According to r2SCAN+rVV10, monoclinic AmO8I2 [P21/c] has an electron effective mass m* of 5.00 m0. At the r2SCAN+rVV10 level, tetragonal Sr2Cs2AsP [P4mm] shows an electron effective mass m* of 0.29 m0. According to r2SCAN+U, tavorite-type FeSO5H [C2/c] has an electron effective mass m* of 19.00 m0. At the r²SCAN level, monoclinic RuK2Cl4F2 [C2/m] shows an electron effective mass m* of 45.00 m0. At the r²SCAN level, tetragonal ScSr2HO3 [P4/nmm] shows an electron effective mass m* of 2.80 m0. According to r2SCAN+rVV10, Cs4HgP2S8 [P-1] has an electron effective mass m* of 1.70 m0. At the r²SCAN level, Rb2NpO2F4 [C2/m] shows an electron effective mass m* of 28.00 m0. At the r²SCAN level, monoclinic Ba4NaB10O18ClF2 [P21/c] shows an electron effective mass m* of 0.84 m0.